Q: What does r²SCAN ΔSCF on r²SCAN+rVV10 geometries give for a Zn atom (in C2H5Zn; bonded to C, and to 3 Rh of the surface) of the adsorbed product of the step ZnEt2 → ZnEt* + Et* on clean (111) surface of rhodium (coverage 1.01 per nm²) (remark: its lab check passed, but had no case like this; its calibration, in a metal, may not carry over; the product may have lower forms)?
A: The Zn 2p3/2 core-level binding energy (CLBE, Fermi-level reference, aligned to one measured peak) is 1020.76 eV.

Task: estimate the HSE06 ΔSCF on r²SCAN+rVV10 geometries result for a surface Zn atom (bonded to 4 O; 2.6 Å below the adsorbate-free surface's top heavy atom) beside intact adsorbed ZrCl4 on amorphous InGaZnO4 surface with OH at an areal density of 6.9 nm⁻² (coverage 0.86 per nm²) (remark: its lab check passed, but had no case like this; one small patch, and a learned potential made the glass; the surface is metastable, as it has a lower form; its calibration, in a metal, may not carry over; a bond of the surface opens).
Answer: Zn 2p3/2 core ionization energy (relative to the vacuum level of the surface with no adsorbate, calibrated using one experimental peak) 1025.82 eV

Q: What does HSE06 ΔSCF on r²SCAN+rVV10 geometries give for a surface Zn atom (bonded to 5 O; 1.2 Å below the adsorbate-free surface's top heavy atom; one of 2 alike) beside the adsorbed product of the step OH* + EtSH → SEt* + H2O on hydroxyl-terminated wurtzite ZnO(0001) with bridging OH at a surface density of 5.6 nm⁻² (coverage 0.92 per nm²) (remark: its lab check passed, but had no case like this; the slab has an unscreened polarization field; the slab's own field lowers the top's lines by roughly 0.2 eV against the substrate's; its calibration, in a metal, may not carry over; the product may have lower forms)?
A: The Zn 2p3/2 core ionization energy (relative to the vacuum level of the surface with no adsorbate, calibrated using one experimental peak) is 1024.26 eV.

Q: What does PBEsol ΔSCF on r²SCAN+rVV10 geometries give for a Zn atom (in CH3Zn; bonded to C, and to 2 Si and 2 Ni of the surface) of reacted ZnMe2 (split into CH3Zn (on Ni and Si) and CH3 (on Si)) on bare NiSi(010), in the setting Pnma, whose b is the shortest axis (coverage 0.89 per nm²) (remark: its lab check passed, but had no case like this; the thin slab distorts; the surface is metastable, as it has a lower form; its calibration, in a metal, may not carry over; other products may be lower)?
A: The Zn 2p3/2 core-level binding energy (CLBE, Fermi-level reference, aligned to one measured peak) is 1021.29 eV.

Q: What does r²SCAN ΔSCF on r²SCAN+rVV10 geometries give for a Zn atom (in C2H7HfO3Zn; bonded to 2 O and C) of the adsorbed product of the step Hf-O-H* + ZnEt2 → Hf-O-ZnEt* + C2H6 (earlier: HfCl4 binds at O-H and loses Cl as HCl, then H2O replaces the grafted group's Cl with OH, releasing HCl (three times)) on SiO2(101) (α-cristobalite, single SiOH: 4.9 nm⁻²) (coverage 0.61 per nm²) (remark: its lab check passed, but had no case like this; its calibration, in a metal, may not carry over; the product may have lower forms)?
A: The Zn 2p3/2 core ionization energy (relative to the vacuum level of the surface with no adsorbate, calibrated using one experimental peak) is 1028.13 eV.

Task: estimate the HSE06 ΔSCF on r²SCAN+rVV10 geometries result for a Zn atom (bonded to 2 Cl, and to 2 O of the surface) of intact adsorbed ZnCl2 on hydroxyl-terminated α-Al2O3(0001) at a bridging OH coverage of 15.3 nm⁻² (coverage 0.73 per nm²) (remark: its lab check passed, but had no case like this; its calibration, in a metal, may not carry over).
Answer: Zn 2p3/2 core ionization energy (relative to the vacuum level of the surface with no adsorbate, calibrated using one experimental peak) 1026.29 eV

Q: What does RPBE ΔSCF on r²SCAN+rVV10 geometries give for a Zn atom (bonded to 2 C, and to 2 Ru of the surface) of intact adsorbed ZnMe2 on pristine RuAl (110) facet (coverage 1.00 per nm²) (remark: its lab check passed, but had no case like this; its calibration, in a metal, may not carry over; at best metastable, as a reacted form is lower)?
A: The Zn 2p3/2 core-level binding energy (CLBE, Fermi-level reference, aligned to one measured peak) is 1021.27 eV.

Q: What does PBEsol ΔSCF on r²SCAN+rVV10 geometries give for a Zn atom (in C2H5Zn; bonded to C, and to 3 Si and 2 Co of the surface) of reacted ZnEt2 (split into C2H5Zn (on Co and Si) and C2H5 (on Si)) on CoSi2(111) (bare, Si-Co-Si termination) (coverage 0.91 per nm²) (remark: its lab check passed, but had no case like this; its calibration, in a metal, may not carry over; other products may be lower)?
A: The Zn 2p3/2 core-level binding energy (CLBE, Fermi-level reference, aligned to one measured peak) is 1020.92 eV.